Task: estimate the r2SCAN meta-GGA result for Cs3Ag2CdF9 (P-3m1).
Answer: in-plane (ab) electron effective mass 1.1 m₀ and effective mass of electrons along the crystallographic c axis 1.3 m₀

Task: estimate the r2SCAN+rVV10 result for CsNa2PSe4 (I-42m).
Answer: in-plane (ab) electron effective mass 0.87 m₀ and effective mass of electrons along the crystallographic c axis 0.57 m₀

Q: What does r2SCAN+U+rVV10 give for RbAg2MnCl6 (P-1)?
A: The electron m* at 9° relative to [1−10] is 5.1 m₀ and the electron m* at 9° relative to [110] is 37 m₀.

Task: estimate the r2SCAN+U result for CoInGa2O6 (C2/c).
Answer: electron m* at 3° relative to [101] 9.6 m₀

Q: What does r2SCAN meta-GGA give for Fr3(B12H12)At (R-3m)?
A: The in-plane (ab) electron effective mass is 0.35 m₀ and the effective mass of electrons along the crystallographic c axis is 0.42 m₀.

Q: What does r2SCAN meta-GGA give for calcite-type strontium carbonate?
A: The in-plane (ab) electron effective mass is 0.57 m₀ and the effective mass of electrons along the crystallographic c axis is 1.6 m₀.

Q: What does r2SCAN meta-GGA give for YTaIr2Sb2 (Pmn2_1)?
A: The effective mass of electrons along the crystallographic c axis is 0.55 m₀, the electron effective mass along the a axis is 0.85 m₀ and the conduction-band effective mass along b is 1.2 m₀.

Q: What does r2SCAN meta-GGA give for wurtz-stannite copper cadmium tin sulfide?
A: The effective mass of electrons along the crystallographic c axis is 0.099 m₀, the conduction-band effective mass along b is 0.11 m₀ and the electron effective mass along the a axis is 0.13 m₀.